| Formula | Space group | System | Functional | Remark | Result |
|---|---|---|---|---|---|
| rhombohedral Co3FeSc2 | R-3m | - | rVV10 | - | average DOS within approximately ±0.4 eV of the Fermi level 1.046 states/eV per atom; spin polarization near the Fermi level -30.43 %; maximum site-projected spin moment 2.097 μ_B |
| rhombohedral MoTiZr2C4 | R3m | Ge dopant on a C site (Ge_C) (next to 3 Mo and 3 Zr), 1-in-16 replacement | r2SCAN+SOC | doubtful: the cell, or its vacuum, may be too small for this result | average DOS within approximately ±0.4 eV of the Fermi level 0.207 states/eV per atom |
| ZnNiGaO4 | Imma | - | r2SCAN meta-GGA | - | average DOS within approximately ±0.4 eV of the Fermi level 0.172 states/eV per atom; spin polarization near the Fermi level 99.89 %; maximum site-projected spin moment 0.915 μ_B |
| TiRu6Al5 | I4/mmm | neutral Ru vacancy (next to 8 Al), 24-atom cell | GGA-PBEsol | - | average DOS within approximately ±0.4 eV of the Fermi level 0.690 states/eV per atom |
| NiAgAl3 | R3m | neutral Ni vacancy, 35-atom cell | r2SCAN+rVV10 | - | average DOS within approximately ±0.4 eV of the Fermi level 0.468 states/eV per atom |
| triclinic Sc6YSe7S | P1 | dopants close together | HISS | - | average DOS within approximately ±0.4 eV of the Fermi level 0.324 states/eV per atom |
| tetragonal SnTiMg2 | P4/mmm | neutral N interstitial (N_i), 32 atoms per supercell | HSE06 hybrid DFT | - | average DOS within approximately ±0.4 eV of the Fermi level 0.481 states/eV per atom |
| trigonal SnPd6Ca2 | P-3 | neutral antisite Ca on the Pd sublattice (Ca_Pd), 27 atoms per supercell | r2SCAN+D3(BJ)-ATM | - | average DOS within approximately ±0.4 eV of the Fermi level 0.379 states/eV per atom |
| Fe6CoPt | I4/mmm | - | r2SCAN meta-GGA | - | average DOS within approximately ±0.4 eV of the Fermi level 0.429 states/eV per atom; spin polarization near the Fermi level -40.13 %; maximum site-projected spin moment 2.937 μ_B |
| tetragonal Sn2AlMgSr | I-4m2 | neutral N interstitial (N_i), 45 atoms per supercell | mTASK | - | average DOS within approximately ±0.4 eV of the Fermi level 0.268 states/eV per atom |
| tetragonal CuO | P42/mmc | - | DFT-LDA | - | average DOS within approximately ±0.4 eV of the Fermi level 0.562 states/eV per atom |
| tetragonal AlInHf6 | P4/mmm | Cd dopant on an Al site (Cd_Al), 1-in-4 replacement | optB88-vdW | - | average DOS within approximately ±0.4 eV of the Fermi level 0.831 states/eV per atom |
| orthorhombic Ti5NbSi6 | Immm | Ge dopant on a Si site (Ge_Si) (site 1 of 3), 1-in-12 replacement | r2SCAN+SOC | - | average DOS within approximately ±0.4 eV of the Fermi level 0.549 states/eV per atom |
| tetragonal AuPd5V2 | I4/mmm | - | HSEsol | not the ground state | average DOS within approximately ±0.4 eV of the Fermi level 0.255 states/eV per atom; spin polarization near the Fermi level 24.50 %; maximum site-projected spin moment 2.002 μ_B |
| tetragonal La2SbTe3 | P4/nmm | - | GGA-PBEsol | - | average DOS within approximately ±0.4 eV of the Fermi level 0.209 states/eV per atom |
| cubic Np3YSb4 | Pm-3m | - | HSE06 hybrid DFT | - | average DOS within approximately ±0.4 eV of the Fermi level 0.116 states/eV per atom; spin polarization near the Fermi level 46.28 %; maximum site-projected spin moment 3.833 μ_B; formation energy referenced to the Fm-3m phases of NpSb and YSb -254.5 meV per atom |
| triclinic Ga3Fe7 | P-1 | Zn dopant on a Ga site (Zn_Ga) (next to 12 Fe), 1-in-9 replacement | HSE06 hybrid DFT | - | average DOS within approximately ±0.4 eV of the Fermi level 0.370 states/eV per atom; spin polarization near the Fermi level -36.05 %; total magnetization of the cell 56.19 μ_B; maximum site-projected spin moment 2.911 μ_B |
| triclinic Pt2S3Te | P1 | - | r2SCAN meta-GGA | - | average DOS within approximately ±0.4 eV of the Fermi level 0.177 states/eV per atom |
| rhombohedral Ni4SrO8 | R-3m | Si dopant on an O site (Si_O) (site 1 of 2), 1-in-16 replacement | r2SCAN meta-GGA | - | average DOS within approximately ±0.4 eV of the Fermi level 0.265 states/eV per atom; spin polarization near the Fermi level 87.08 %; total magnetization of the cell 10 μ_B; maximum site-projected spin moment 1.364 μ_B |
| trigonal TiWTa4C6 | P3m1 | Nb dopant on a Ta site (Nb_Ta) (site 2 of 4), 1-in-16 replacement | r2SCAN meta-GGA | doubtful: the cells may differ in a second way, such as a distortion that only some of them made, so their differences needn't come from the stated change | average DOS within approximately ±0.4 eV of the Fermi level 0.296 states/eV per atom |
| 1T-TiSe2 | P-3m1 | Re dopant on a Ti site (Re_Ti), doped with 25% rhenium | GGA-PBEsol | - | average DOS within approximately ±0.4 eV of the Fermi level 0.580 states/eV per atom |
| tetragonal GaAgPt2 | P4/mmm | - | HSE06 hybrid DFT | - | average DOS within approximately ±0.4 eV of the Fermi level 0.205 states/eV per atom |
| cubic Zn2SeO3 | Pn-3m | - | mBEEF | - | average DOS within approximately ±0.4 eV of the Fermi level 0.810 states/eV per atom |
| trigonal Bi2GaY6 | P31m | - | HSEsol | - | average DOS within approximately ±0.4 eV of the Fermi level 1.017 states/eV per atom |
| OsO2Cl2 | - | atomically thin sheet | GGA-PBEsol | - | average DOS within approximately ±0.4 eV of the Fermi level 0.717 states/eV per atom |
| H-phase AlTi2C | - | Co dopant on a Ti site (Co_Ti), 1-in-16 replacement | r2SCAN meta-GGA | - | average DOS within approximately ±0.4 eV of the Fermi level 0.477 states/eV per atom |
| tetragonal SnCo2Fe4Si | P-4m2 | - | DFT-LDA | - | average DOS within approximately ±0.4 eV of the Fermi level 0.872 states/eV per atom; spin polarization near the Fermi level -23.73 %; maximum site-projected spin moment 2.610 μ_B |
| hexagonal Nb3AsTe3 | P63/m | Se dopant on a Te site (Se_Te), 1-in-18 replacement | GGA-PBEsol | - | average DOS within approximately ±0.4 eV of the Fermi level 0.434 states/eV per atom |
| hexagonal Pt3V | P63/mmc | Au dopant on a Pt site (Au_Pt), 1-in-18 replacement | HSE06 hybrid DFT | doubtful: the cells may be in different spin or electronic states, so their differences needn't come from the stated change | average DOS within approximately ±0.4 eV of the Fermi level 0.554 states/eV per atom; spin polarization near the Fermi level 29.41 %; total magnetization of the cell 8.071 μ_B; maximum site-projected spin moment 1.746 μ_B |
| ScRhCu4 | F-43m | Hf substituting for Sc, 1 in 4 | GGA-PBEsol | - | average DOS within approximately ±0.4 eV of the Fermi level 0.629 states/eV per atom |
| monoclinic In9Rh2 | P21/c | Pt dopant on a Rh site (Pt_Rh), 1-in-8 replacement | r2SCAN+rVV10 | - | average DOS within approximately ±0.4 eV of the Fermi level 0.306 states/eV per atom |
| Zr5NbPt2 | P-4m2 | - | r2SCAN meta-GGA | - | average DOS within approximately ±0.4 eV of the Fermi level 0.925 states/eV per atom |